β-GaCo, Sn substituting for Co, 1 of 16 replaced / r²SCAN / ΔE$_{sub}$ 2.66 eV